With r²SCAN on r²SCAN+rVV10 geometries, we obtain for a surface O atom (bonded to H and 2 Al, and to Al of the adsorbate; donating 2 H bonds to O; 0.1 Å above the adsorbate-free surface's top heavy atom) beside intact adsorbed AlHMe2 on α-Al$_{2}$O$_{3}$ (0001) (hydroxylated, bridging OH: 15.3 nm⁻²) (adsorbed at a surface density of 0.73 × 10¹⁴ per cm²) a Bader charge of O (ground state) of -1.59 e and a Bader charge of O (with the core hole, counting its charge) of -1.01 e.
With DFT-r2SCAN, we obtain for the F-vacancy pair (FO–VSi) in α-quartz silicon(IV) oxide (q = -1) a Bader charge of O (one atom 1.9 Å from the defect's centre) of -1.59 e, a Bader charge of O (one atom 2.3 Å from the defect's centre) of -0.76 e, a Bader charge of O (one atom 2.6 Å from the defect's centre) of -0.84 e, a Bader charge of Si (one atom 2.7 Å from the defect's centre) of 3.19 e, a Bader charge of Si (one atom 2.8 Å from the defect's centre) of 3.24 e and a Bader charge of O (mean over 2 atoms 2.9 Å from the defect's centre) of -1.62 e.